Simulation summary

Formula & Space group & System & Theory & Result \\
\hline
Ba3Ti3O8 & P-1 & neutral O vacancy, site 2i at 0.17 0.66 0.34, O-rich & r2SCAN+U & ΔM$_{tot}$ 8 Bohr magnetons \\
triclinic CrCu$_{2}$Ba$_{2}$F$_{12}$(1$\bar{1}$0) surface & P$\bar{1}$, triclinic & top layer F, then F, F and Cu & r²SCAN & directionally averaged tensile surface stress 1.0 N/m \\